Calculated properties

According to DFT-PBEsol, Cs₂SiCl₅I in I4mm, No. 107 has a mean electron effective mass of 0.57 electron masses.
At the DFT-PBEsol level, Al₅As₄Sb in Imm2, No. 44 shows a mean electron effective mass of 0.32 electron masses.
At the vdW-DF-cx level, BaPtSe₆ in P1̄, No. 2 (remark: doubtful) shows a mean electron effective mass of 0.47 electron masses.
At the WC level, SrTeF6 in Fm-3m shows a mean electron effective mass of 1.15 electron masses.
At the DFT-r2SCAN level, Mg₂RuH₆ in Fm3̄m, No. 225 shows a mean electron effective mass of 0.71 electron masses.
According to DFT-PBEsol, LaMnSbO₆ in P312, No. 149 has a mean electron effective mass of 1.12 electron masses.
According to DFT-r2SCAN, AgCdICl₂ in Cm, No. 8 has a mean electron effective mass of 0.32 electron masses.
At the r2SCAN+D3(BJ)-ATM level, Rb₂Ba₂BiSb in P4̄m2, No. 115 shows a mean electron effective mass of 0.23 electron masses.